Computed values

Within rev-vdW-DF2, CH$_3$C(C)CC(CH$_3$)CO_ads on ruthenium (10-11) is found to have a shortest C–Ru bond length between adsorbate and surface of 2.03 Å, a shortest O–Ru bond length between adsorbate and surface of 2.10 Å, a maximum C-C bond length within the adsorbate of 1.50 Å and a C–O bond length in the adsorbate of 1.37 Å.